Simulation summary

According to r2SCAN, Nb2Fe3Ir (No. 194) has a field gradient Vzz (Ir) of 2.56 ×10²¹ V/m², a field gradient's asymmetry (Ir) of 0.00, a quadrupole coupling size (Ir) of 50.5 MHz and a highest NQR line (Ir) of 25.2 MHz. At the GW (G0W0@r2SCAN) level, L21 Fe2TaAl shows a calculated band gap of 0.64 eV. According to r2SCAN, PdPtCuGa (Pmmm) has a field gradient Vzz (Pt) of -19.4 ×10²¹ V/m² and a field gradient's asymmetry (Pt) of 0.54. According to r2SCAN, Al8SiO14 (No. 26) (remark: signs depend on the cell's orientation) has an ions' part of the Pockels coefficient (r33) of 0.13 pm/V. At the r2SCAN level, neutral Vac_Zr in ZrVGe (No. 139) (under zirconium-rich conditions) (remark: ends as V on Zr's site beside a vacancy of V) shows a defect formation energy of 4.02 eV. At the r2SCAN with spin–orbit coupling level, Sc2TaCo3 (Cmmm) shows a magnetic anisotropy constant of 0.18 MJ/m³ and a magnetic anisotropy energy of 0.035 meV per magnetic atom. At the r2SCAN with spin–orbit coupling level, RaFe2Se4 (No. 87) shows an orbital moments (spins along a, Fe) of 0.071 μB. At the r2SCAN level, GaN covered by Al0.9Ge0.1O1.55 (remark: a learned potential made the glass) shows an insulator density of 3.108 g/cm³ and an insulator's optical permittivity of 2.696.